AgLaO7Ta2 (I-4m2), uniaxial strain ∥ [110]: +1%
functional: PBE
average transverse strain: -0.355 %

Ba2O9SrTi3 (P-3m1)
functional: MACE-MPA-0 (machine-learned potential)
elastic constant C44: 98.04 GPa